GFN1-xTB (tight binding) run on wurtzite InN in P63mc, +1% biaxial strain in the (10-10) plane finished: softest optical mode frequency at q = 0 (negative if unstable) = 68.48 cm^-1
LDA run on MgSiCSe in R3m finished: softest optical mode frequency at q = 0 (negative if unstable) = 115.1 cm^-1
PET-OMat-S (machine-learned potential) run on CoFeN2 in P-4m2 finished: softest optical mode frequency at q = 0 (negative if unstable) = 118.9 cm^-1
MACE-MPA-0+D3(BJ) (machine-learned potential) run on TiCSi2O8 in P3 finished: softest optical mode frequency at q = 0 (negative if unstable) = -105.0 cm^-1
PET-OMat-S (machine-learned potential) run on TiWNbC2 in R3m finished: softest optical mode frequency at q = 0 (negative if unstable) = 120.5 cm^-1
PET-OMat-S (machine-learned potential) run on ordered Mg₀.₂₅Cd₀.₂₅Zn₀.₅O in Amm2, +0.8% uniaxial strain parallel to [010] finished: softest optical mode frequency at q = 0 (negative if unstable) = 54.58 cm^-1
PBEsol run on K₂PdCl₄ (potassium tetrachloropalladate(II)) in P4/mmm, +0.75% (001) biaxial strain finished: softest optical mode frequency at q = 0 (negative if unstable) = 75.72 cm^-1
PBE+D3(BJ) run on Se in P3121, +1.2% biaxial strain in the (0001) plane finished: softest optical mode frequency at q = 0 (negative if unstable) = 124.5 cm^-1